(100)-oriented LiF surface, reaction Li* + F* + Sn(acac)2(g) → Li(acac)* + SnF(acac)(g) at a top Li atom (originally bonded to 5 F), surface area of 1.18 nm² per cell / RPBE//r2SCAN+rVV10 (remark: not checked against measurements) / reaction energy of ligand uptake 0.82 eV
bare (010) surface of β-Ga<sub>2</sub>O<sub>3</sub>, reaction Ga(acnac)2* + Hacnac(g) → Ga(acnac)3* + H* (on O) (acnac = 4-iminopent-2-en-2-olate) at a top Ga atom (originally bonded to 3 O), surface area of 1.37 nm² per cell / RPBE//r2SCAN+rVV10 (remark: not checked against measurements; a state may be metastable; crowded by its periodic images; the surface is metastable, as it has a lower form) / reaction energy of ligand uptake 0.88 eV
m-HfO<sub>2</sub>(-111) fluorinated to 18.3 F per nm², reaction Hf* + F* + HCl(g) → HfCl* + HF(g) at a top Hf atom (originally bonded to already come out onto the surface, 6.3 Å from its site, and has 6 F), with surface reconstruction, 1.31 nm² surface cell / ωB97M-V//r2SCAN+rVV10 (remark: not checked against measurements; the surface has many rebuilt forms, and lower ones may exist; the surface is metastable, as it has a lower form) / reaction energy of ligand uptake 0.20 eV
β-ZrF<sub>4</sub> (100) surface, reaction Zr(dmae)* + F* + Hdmae(g) → Zr(dmae)2* + HF(g) (dmae = 2-dimethylaminoethoxide) at a top Zr atom (originally bonded to 6 F), surface area of 1.54 nm² per cell / rev-vdW-DF2//r2SCAN+rVV10 (remark: not checked against measurements; a state may be metastable) / reaction energy of ligand uptake 0.21 eV